* interstitial Mo in amorphous HfAl₂O₅, charge state q = +3, arithmetic mean over cells: r²SCAN (remark: a learned potential made the glass) Bader atomic charge of Mo at the TS of the hop 1.79 e, net spin moment at the transition state of migration 3 μB, Mo nearest-neighbor distance at the top of the migration barrier 1.92 Å, strain energy of the amorphous host at the migration saddle point 6.20 eV
* clean (100) surface of copper, Mo atom (bonded to 6 C) of intact adsorbed Mo(CO)6, θ = 0.99 nm⁻²: r2SCAN on r2SCAN+rVV10 geometries (remark: at best metastable, as a reacted form is lower) Bader charge on Mo in the ground state 1.33 e, q_Bader(Mo) with the core hole (hole charge included) 1.00 e, extra electrons in the adsorbate's Bader volumes with the core hole relative to the ground state (overestimate of charge transfer) 0.94